Computed values

According to r2SCAN, Tl<sub>3</sub>CuSn<sub>2</sub>Se<sub>3</sub>S<sub>3</sub> in P6<sub>3</sub> has a net spin moment of 0.00 μ_B/atom.